Simulation summary

formula & system & theory & remark & result \\
\hline
amorphous SiO2 with 4.1 OH per 100 Å² of surface & reaction [C6H5O]* + MoO2Cl2 → Cl* + [C6H5O]MoO2Cl at a full inhibitor layer of phenol (bound by phenol + OH* → C6H5O* + H2O; 4.1 per nm²), less one molecule per cell,, 1.45 nm² supercell & r2SCAN+rVV10 & not checked against measurements; one patch of a glass that a learned potential made; the slab has a lower form & apparent activation energy relative to the separated reactants 1.21 eV; ETS − EIS, with the adsorbed state as initial state (IS) 1.80 eV; energy of the adsorbed products relative to the separated reactants 0.25 eV; overall energy change of reaction from isolated reactants to isolated products 0.76 eV \\
Cu (111), bare & reaction RuO4 → RuO3* + O* at a full inhibitor layer of butyltrihydroxysilane (bound by Si(nBu)(OH)3 → SiC4H11O3* + ½ H2; 5.4 per nm²), less one molecule per cell,, 1.48 nm² supercell & rev-vdW-DF2//r2SCAN+rVV10 & not checked against measurements; the inhibitors move aside, over an unknown barrier; the reference layer relaxed to a lower form; the top may be a constrained point on the way into the layer & apparent activation energy relative to the separated reactants 0.10 eV; change in transition-state energy on inhibition, inhibited minus uninhibited, most favourable site on each surface 1.90 eV \\